r2SCAN + SOC run on tetragonal BaTiPdAs₂ (I-4m2) finished: r²SCAN energy gap with spin-orbit interaction = 0.06 eV